DFT results

Task: estimate the r2SCAN+rVV10 result for a Sn atom (in Cl2Sn; bonded to 2 Cl, and to Si of the surface) of reacted SnCl4 (split into Cl2Sn (on Si) and 2 × Cl (on Si)) on bare Si(100), with buckled dimers (p(2×2)) (coverage 0.85 per nm²) (remark: other products may be lower).
Answer: min. Sn-Cl bond distance 2.71 angstrom, longest Sn–Cl bond 2.74 angstrom, length of the Sn-Si bond to the substrate 2.70 angstrom and vertical position with respect to the top non-H surface atom prior to adsorption 2.0 angstrom